| Formula | Symmetry | Case | Functional | Remark | Result |
|---|---|---|---|---|---|
| NiAgRu6 | P2/m, monoclinic | - | AM05 | - | N(E) within ~0.2 eV of EF 0.967 states/eV per atom |
| HoFe3B2 | P6/mmm, hexagonal | - | DFT (LDA) | doubtful | N(E) within ~0.2 eV of EF 1.948 states/eV per atom |
| Nd3FeSn | Pm-3m, cubic | in the unit cell of Sc3FeSn | DFT-PBEsol | - | N(E) within ~0.2 eV of EF 3.873 states/eV per atom; spin polarization near the Fermi level 87.93 %; maximum local spin moment 3.006 μ_B |
| In2CuGeO5 | P3m1, trigonal | - | DFT-HSE06 | - | N(E) within ~0.2 eV of EF 0.236 states/eV per atom |
| Ta7Fe | Im-3m, cubic | - | DFT-PBEsol | - | N(E) within ~0.2 eV of EF 1.182 states/eV per atom |
| Hf3Mn2Ag | P4/mmm | - | HSEsol | - | N(E) within ~0.2 eV of EF 0.372 states/eV per atom |
| Fe6InGe | P4/mmm, tetragonal | - | DFT-PBEsol | - | N(E) within ~0.2 eV of EF 0.536 states/eV per atom; spin polarization near the Fermi level -62.29 %; maximum local spin moment 2.400 μ_B |
| dihafnium silicide | I4/mcm, tetragonal | ε_[100] = -1.5%, uniaxial | DFT-HSE06 | - | N(E) within ~0.2 eV of EF 0.267 states/eV per atom |
| Sn4SiGe3 | R3m, rhombohedral | - | MS1 | - | N(E) within ~0.2 eV of EF 0.103 states/eV per atom |
| Pb2SiC | R3m, rhombohedral | pressurized to 1 GPa | HISS | - | N(E) within ~0.2 eV of EF 0.216 states/eV per atom |
| Nb6AlSn | Pm-3, cubic | - | mBEEF | - | N(E) within ~0.2 eV of EF 1.335 states/eV per atom |
| YMnPdGe2 | I-4m2 | - | DFT (LDA) | - | N(E) within ~0.2 eV of EF 0.816 states/eV per atom; spin polarization near the Fermi level -11.74 %; maximum local spin moment 2.775 μ_B |
| NbRh4Al | F-43m | - | MS-PBEl | - | N(E) within ~0.2 eV of EF 0.837 states/eV per atom |
| Pd8Al | I4/mmm | - | SCAN+rVV10 | - | N(E) within ~0.2 eV of EF 1.040 states/eV per atom |
| Sr2WTiO6 | C2/m, monoclinic | ε_[100] = -0.8%, uniaxial | DFT-r2SCAN | - | N(E) within ~0.2 eV of EF 0.285 states/eV per atom; energy relative to the unstrained structure 0.661 meV per atom; stress along the uniaxial loading direction (positive for tension) -1.985 GPa |
| NiCu2 | Cmcm, orthorhombic | - | r²SCAN+rVV10 | - | N(E) within ~0.2 eV of EF 0.455 states/eV per atom |